Simulation summary

Task: estimate the PBEsol result for Zn₂Au₂PdNi₃ (Fmmm, No. 69).
Answer: bulk modulus K 182 GPa

Q: What does PBEsol give for Al₂Ag₄La (100) (I4/mmm, No. 139) (film thickness 3.5 Å)?
A: The γ_surf is 1.28 J/m^2.

Task: estimate the HSE03 result for Zn_Cu in InCu₄Sc (F4̄3m, No. 216) (1/16 substitution).
Answer: electronic DOS in a window of about ±0.4 eV centered on the Fermi energy 0.265 states/eV per atom

Q: What does r2SCAN+D3(BJ)-ATM give for Ba_Rb (site 2 of 2) in ordered Cs₀.₂Rb₀.₈I (R3̄m, No. 166) (1/12 substitution) (remark: doubtful: it includes the strain energy of another functional's geometry)?
A: The substitution energy E_sub is 0.93 eV.